DFT results

- GaH$_5$Sr (001) surface (Pnma), terminated by H (out of GaH$_3$) over GaH$_2$ (out of GaH$_3$) and 2 H, from the bulk band edges: HSE electron affinity 2.2 eV